First-principles data

Q: What does HSE give for NaLi₂Tl₂Br₅ (space group Cm, monoclinic) (remark: doubtful: the cell and its end members may not have kept one structure)?
A: The energy of mixing from Na3Tl2Br5 and Li3Tl2Br5 in the C2/m structure is 16.15 meV/atom.

Task: estimate the HSEsol result for Na₂LiTl₂Br₅ (space group C2/m, monoclinic) (remark: doubtful: the cell and its end members may not have kept one structure).
Answer: energy of mixing from Na3Tl2Br5 and Li3Tl2Br5 in the C2/m structure 20.36 meV/atom